Task: estimate the GGA-PBEsol result for the 16-formula-unit anatase TiO2 cell containing 1 In_Ti and 1 F_O (lowest-energy configuration found, zero stress, space group Pmm2, ideal anatase axes a ≤ b) (remark: not checked against measurements; includes local shifts around the defects).
Answer: average polar displacement of Ti along a 0.000 Å, average Ti polar off-centering along b 0.000 Å and average polar displacement of Ti along c 0.019 Å

Q: What does GGA-PBEsol give for anatase-type TiO2 doped with 1 Ti-site V and 1 O-site N per 16 formula units (lowest-energy configuration found, zero stress, space group Pm, axes of the ideal anatase cell with a ≤ b) (remark: not checked against measurements; includes local shifts around the defects)?
A: The average polar displacement of Ti along a is 0.000 Å, the average Ti polar off-centering along b is 0.003 Å, the average polar displacement of Ti along c is 0.003 Å and the ionic contribution to the polarization based on formal charges is 4.6 μC/cm².

Task: estimate the GGA-PBEsol result for rutile TiO2 with 1 In for Ti and 1 Sb for Ti in 16 formula units (lowest arrangement found, stress-free, space group Cm, the ideal rutile cell's axes a ≤ b) (remark: not checked against measurements; the rutile cell can't hold a distortion that may lower it; functionals disagree on whether it's polar; undoped rutile TiO2 comes out much too soft; includes local shifts around the defects).
Answer: average polar displacement of Ti along a 0.023 Å, average Ti polar off-centering along b 0.023 Å and average polar displacement of Ti along c 0.056 Å

Task: estimate the GGA-PBEsol result for perovskite SrTiO3 with 6 Nd for Sr and 6 Al for Ti in 8 formula units (one quasi-random cell, stress-free, space group Amm2, pseudocubic axes a ≤ b ≤ c) (remark: not checked against measurements; omits the quantum motion that keeps real SrTiO3 non-polar; includes local shifts around the defects).
Answer: average polar displacement of Ti along a 0.000 Å, average Ti polar off-centering along b 0.016 Å, average polar displacement of Ti along c 0.016 Å and ionic contribution to the polarization based on formal charges 0.9 μC/cm²

Q: What does GGA-PBEsol give for perovskite BaTiO3 with 1 La for Ba and 1 Li for Ba in 8 formula units (lowest arrangement found, stress-free, space group P4mm, pseudocubic axes a ≤ b ≤ c) (remark: not checked against measurements; includes local shifts around the defects)?
A: The average polar displacement of Ti along a is 0.000 Å, the average Ti polar off-centering along b is 0.000 Å and the average polar displacement of Ti along c is 0.177 Å.

Task: estimate the DFT-LDA result for (Gd, Ta) co-doped anatase TiO2 (1 Gd_Ti + 1 Ta_Ti in 16 f.u.) (relaxed to zero stress, lowest-energy configuration sampled, SG P1, axes as in ideal anatase, a ≤ b) (remark: not checked against measurements; includes local shifts around the defects).
Answer: average polar displacement of Ti along a 0.004 Å, average Ti polar off-centering along b 0.017 Å and average polar displacement of Ti along c 0.003 Å

Q: What does DFT-LDA give for In/Ta-substituted BaTiO3 in the perovskite structure (1 Ti-site In and 1 Ti-site Ta per 8 f.u.) (most stable configuration found, fully relaxed, monoclinic Cm, pseudocubic a ≤ b ≤ c) (remark: not checked against measurements; includes local shifts around the defects)?
A: The average polar displacement of Ti along a is 0.059 Å, the average Ti polar off-centering along b is 0.059 Å and the average polar displacement of Ti along c is 0.134 Å.

Task: estimate the GGA-PBEsol result for BaTiO3 (perovskite, 8 f.u. cell, 2 Ca in place of Ba, 2 Hf in place of Ti) (stress-free SQS, one configuration, sp. gr. Cm, pseudocubic c ≥ b ≥ a) (remark: not checked against measurements; its symmetry isn't settled; includes local shifts around the defects).
Answer: average polar displacement of Ti along a 0.050 Å, average Ti polar off-centering along b 0.050 Å and average polar displacement of Ti along c 0.222 Å

Q: What does GGA-PBEsol give for a perovskite CaTiO3 supercell of 8 formula units with 1 Ti replaced by Sc and 1 H added interstitially (most stable configuration found, fully relaxed, P1 symmetry, pseudocubic a ≤ b ≤ c) (remark: not checked against measurements; includes local shifts around the defects)?
A: The average polar displacement of Ti along a is 0.015 Å, the average Ti polar off-centering along b is 0.001 Å and the average polar displacement of Ti along c is 0.083 Å.

Task: estimate the r2SCAN+rVV10 result for BaTiO3 (perovskite, 8 f.u. cell, 2 Ca in place of Ba, 2 Zr in place of Ti) (stress-free SQS, one configuration, sp. gr. Cm, pseudocubic c ≥ b ≥ a) (remark: not checked against measurements; its symmetry isn't settled; includes local shifts around the defects).
Answer: average polar displacement of Ti along a 0.057 Å, average Ti polar off-centering along b 0.057 Å and average polar displacement of Ti along c 0.222 Å

Q: What does r2SCAN+rVV10 give for BaTiO3 (perovskite, 8 f.u. cell, 1 Sr in place of Ba, 1 Hf in place of Ti) (stress-free crystal modeled by one SQS with R3m symmetry, pseudocubic lattice constants a ≤ b ≤ c) (remark: not checked against measurements; includes local shifts around the defects)?
A: The average polar displacement of Ti along a is 0.100 Å, the average Ti polar off-centering along b is 0.100 Å and the average polar displacement of Ti along c is 0.100 Å.

Task: estimate the r2SCAN+rVV10 result for La-doped rutile TiO2 with 2 La replacing Ti and 1 O vacancy per 16 formula units (most stable configuration found, cell and ions fully relaxed, P1 symmetry, ideal rutile axes (a ≤ b)) (remark: not checked against measurements; the rutile cell is partly reconstructed; the rutile cell can't hold a distortion that may lower it; another form of the cell is lower in this method; undoped rutile TiO2 comes out much too soft; includes local shifts around the defects).
Answer: average polar displacement of Ti along a 0.016 Å, average Ti polar off-centering along b 0.031 Å and average polar displacement of Ti along c 0.045 Å

Q: What does GGA-PBEsol give for the anatase polymorph of TiO2 doped substitutionally with 1 Pb (for Ti) and interstitially with 2 H per 16 formula units (relaxed to zero stress, lowest-energy configuration sampled, SG C2, axes as in ideal anatase, a ≤ b) (remark: not checked against measurements; includes local shifts around the defects)?
A: The average polar displacement of Ti along a is 0.021 Å, the average Ti polar off-centering along b is 0.021 Å, the average polar displacement of Ti along c is 0.000 Å and the ionic contribution to the polarization based on formal charges is 3.0 μC/cm².

Task: estimate the r2SCAN+rVV10 result for rutile-type TiO2 with 1 Ga and 1 P substituted on the Ti sublattice per 16-formula-unit cell (most stable configuration found, cell and ions fully relaxed, P1 symmetry, ideal rutile axes (a ≤ b)) (remark: not checked against measurements; the rutile cell can't hold a distortion that may lower it; undoped rutile TiO2 comes out much too soft; includes local shifts around the defects).
Answer: average polar displacement of Ti along a 0.011 Å, average Ti polar off-centering along b 0.014 Å and average polar displacement of Ti along c 0.020 Å

Q: What does DFT-LDA give for (La, Sc) co-doped Ruddlesden-Popper Sr4Ti3O10 (1 La on Sr sites and 1 Sc on Ti sites per 2 formula units) (most stable ordering found, fully relaxed to zero stress, space group P1, a ≤ b in the undistorted Ruddlesden-Popper cell) (remark: not checked against measurements; the Ruddlesden-Popper cell can't hold tilts that may lower it; includes local shifts around the defects)?
A: The average polar displacement of Ti along a is 0.004 Å, the average Ti polar off-centering along b is 0.015 Å and the average polar displacement of Ti along c is 0.025 Å.

Q: What does DFT-LDA give for Ce-substituted rutile TiO2 (1 Ce_Ti per 16-f.u. cell) (stress-free, space group Fmm2, the ideal rutile cell's axes a ≤ b) (remark: not checked against measurements; the rutile cell can't hold a distortion that may lower it; functionals disagree on how polar it is; its symmetry isn't settled; undoped rutile TiO2 comes out much too soft; includes local shifts around the defects)?
A: The average polar displacement of Ti along a is 0.001 Å, the average Ti polar off-centering along b is 0.001 Å and the average polar displacement of Ti along c is 0.000 Å.

Q: What does GGA-PBEsol give for the Ruddlesden-Popper phase Sr5Ti4O13 with 4 Ba substituted for Sr in a cell of 2 formula units (lowest arrangement found, stress-free, space group Fmm2, the ideal Ruddlesden-Popper cell's axes a ≤ b) (remark: not checked against measurements; functionals disagree on how polar it is; includes local shifts around the defects)?
A: The average polar displacement of Ti along a is 0.050 Å, the average Ti polar off-centering along b is 0.050 Å and the average polar displacement of Ti along c is 0.000 Å.

Q: What does GGA-PBEsol give for perovskite SrTiO3 with 4 Ba for Sr in 8 formula units (one quasi-random cell, (111) film clamped to the lattice of SrRuO3, space group Cc, pseudocubic axes a ≤ b ≤ c) (remark: not checked against measurements; for one orientation of the dopants; omits the quantum motion that keeps real SrTiO3 non-polar; includes local shifts around the defects)?
A: The average polar displacement of Ti along a is 0.065 Å, the average Ti polar off-centering along b is 0.065 Å and the average polar displacement of Ti along c is 0.069 Å.

Q: What does GGA-PBEsol give for Ruddlesden-Popper Sr5Ti4O13 with 2 Zr for Ti in 2 formula units (lowest arrangement found, stress-free, space group Cc, the ideal Ruddlesden-Popper cell's axes a ≤ b) (remark: not checked against measurements; includes local shifts around the defects)?
A: The average polar displacement of Ti along a is 0.027 Å, the average Ti polar off-centering along b is 0.027 Å and the average polar displacement of Ti along c is 0.009 Å.

Task: estimate the GGA-PBEsol result for a (100) superlattice of rutile TiO2 and SnO2 (7 and 1 cation planes in turn, stress-free, space group P2, the ideal rutile cell's axes) (remark: not checked against measurements; the rutile cell can't hold a distortion that may lower it; functionals disagree on whether it's polar; undoped rutile TiO2 comes out much too soft).
Answer: average polar displacement of Ti along a 0.000 Å, average Ti polar off-centering along b 0.000 Å and average polar displacement of Ti along c 0.066 Å

Task: estimate the GGA-PBEsol result for TiO2 in the rutile structure with La on 1 of the Ti sites and Li on 1 of the interstitial sites in 16 formula units (most stable configuration found, cell and ions fully relaxed, P1 symmetry, ideal rutile axes (a ≤ b)) (remark: not checked against measurements; the rutile cell is partly reconstructed; the rutile cell can't hold a distortion that may lower it; undoped rutile TiO2 comes out much too soft; includes local shifts around the defects).
Answer: average polar displacement of Ti along a 0.030 Å, average Ti polar off-centering along b 0.033 Å and average polar displacement of Ti along c 0.006 Å